With DFT-PBE, we obtain for B2NAs [P3m1] an average volume per atom of 10 Å^3/atom.
Calculations on a Sc_Y center (site 1 of 2) in Y4HfZrO10 [Amm2] (1 of 8 replaced) with DFT-PBE yield a substitution energy E_sub of 0.3 eV.